Formula	Space group	Case	Functional	Remark	log₁₀(N_vac/N_host) for a trapped Ar fraction of 0.5 at T = 100 °C	log₁₀(N_vac/N_host) for a trapped Ar fraction of 0.5 at T = 400 °C	log₁₀(N_vac/N_host) for a trapped Ar fraction of 0.5 at T = 800 °C
tetragonal TiAlN2	#141	Ar bound to the Al vacancy	PBEsol on rescaled r2SCAN geometries	not checked against measurements; the small cell strains the interstitial, raising its energy; the lone vacancy reconstructs, with one Ti atom moved from its own site to a site of Al	-67.3	-37.3	-23.3
cubic tungsten mononitride	#221	Ar bound to the W vacancy	r2SCAN meta-GGA	not checked against measurements; the lowest interstitial has a host atom off its site, which may take a high barrier to reach; in the undisturbed crystal it would dissolve less, bind to vacancies much more strongly and perhaps move faster; the small cell strains the interstitial, raising its energy	-78.3	-43.5	-27.3